Calculated properties

[r2SCAN] monoclinic zirconium oxide, C-for-O substitution next to a N-for-O substitution (C_O–N_O), net charge +1, at the O lattice position having 3 Zr atoms 2.05 to 2.16 Å away: Bader effective charge of an individual Zr atom at a distance of 3.7 Å from the defect center = 2.65 e, Bader effective charge of an individual O atom at a distance of 4.0 Å from the defect center = -1.31 e, Bader effective charge of an individual O atom at a distance of 4.4 Å from the defect center = -1.34 e